With HSE06 on r2SCAN geometries, we obtain for a Ga atom (neighbours O at 1.80, 1.86 and 1.88 Å; nearest metal Zn at 2.79 Å; 1.78 Å from the defect) with the most spin in its sphere at an O vacancy (charge +1; the missing O was bonded to 2 In and 1 Ga; nearest metals Ga at 1.8 Å, In at 2.3 Å, In at 2.6 Å, Zn at 2.7 Å and Ga at 3.1 Å) in low-density amorphous InGaZnO4 (4.75 g/cm³) (remark: a learned potential made the glass; this form is never the stable one in HSE06) a spin-up minus spin-down s-electron count in the atomic PAW sphere of 0.094 electrons, a p-electron spin moment of the atom within its PAW sphere of 0.100 electrons and a spin-up minus spin-down d occupation in the atom's PAW sphere of 0.009 electrons.